* clean TiN(100) surface, reaction [C2H5S]* + MoO2Cl2 → Cl* + [C2H5S]MoO2Cl at a full inhibitor layer of ethanethiol (bound by EtSH → C2H5S* + ½ H2; 5.0 per nm²), 1.78 nm² cell, gas at 10 Pa: transition-state theory on r2SCAN+rVV10 (remark: not checked against measurements; an upper limit; with estimated vibrations) log10 γ (γ = reaction probability per collision) at 400 °C 0.0
* clean Mo(110), reaction Mo(C6H6)2 → C12H11Mo* + H* (by C-H scission) at a full inhibitor layer of acetic acid (bound by AcOH → C2H3O* + O* + ½ H2; 3.9 per nm²), 1.54 nm² cell, gas at 10 Pa: transition-state theory on optB88-vdW//r2SCAN+rVV10 (remark: not checked against measurements; a structure isn't fully relaxed; the top may be a constrained point on the way into the layer; with estimated vibrations) log10 γ (γ = reaction probability per collision) at 250 °C -14.6